Simulation summary

[PBEsol] Pb2Si in No. 119: computed band gap = 0.0 eV
[PBEsol] CsCl-type TiCo, +2% biaxial strain in the (110) plane: volume = 13 Å³ per atom